compound, space group, case, method, mean radial displacement of the defect's first coordination shell (positive outward) [Å], maximum change in position of a host atom [Å]
Ge7Si, Pmm2, "neutral Ge vacancy (site 1 of 5), under +3% of biaxial strain in the (100) plane ({110} on the underlying cubic axes), 32-atom cell", GGA-PBEsol, -0.193, 0.409
CuInSSe, Pmm2, "neutral Cu vacancy, 32-atom cell", GGA-PBEsol, -0.067, 0.147
CCaO2Sc2, I4/mmm, "neutral calcium vacancy defect (Vac_Ca), 30-atom cell", GGA-PBE, 0.288, 0.295
ordered Si0.5Ge0.25Sn0.25, P3m1, "neutral germanium on the silicon site (Ge_Si) (next to 1 Ge and 3 Si), 36-atom cell", GGA-PBE, 0.051, 0.051
SnC, P63mc, "neutral Sn vacancy (site 4 of 4), 48-atom cell", GGA-PBEsol, 0.205, 0.219
Li11Mg, P-6m2, "neutral magnesium on the lithium site (Mg_Li) (site 1 of 6), 48-atom cell", GGA-PBEsol, -0.003, 0.017
cotunnite (Cl2Pb), Pnma, "neutral chlorine vacancy defect (Vac_Cl) (4-fold site), 24-atom cell", GGA-PBEsol, 0.002, 0.565
W4SeS7, Cm, "neutral S vacancy (site 5 of 7), 24-atom cell", r2SCAN+D3(BJ), -0.046, 0.056
ordered GeS0.5Te0.5, Cm, "neutral germanium vacancy defect (Vac_Ge) (site 2 of 2), under -2% of biaxial strain in the (100) plane ({0001} on the underlying hexagonal axes), 36-atom cell", GGA-PBEsol, 0.058, 0.391
AsCuGe, F-43m, "neutral arsenic on the copper site (As_Cu), 24-atom cell", LDA, 0.133, 0.139
tetragonal BaO3Ti, -, "neutral titanium vacancy defect (Vac_Ti), 40-atom cell", GGA-PBEsol, 0.179, 0.240
InGa3O6, R3, "neutral Ga vacancy (site 2 of 3), 40-atom cell", GGA-PBEsol, 0.170, 0.206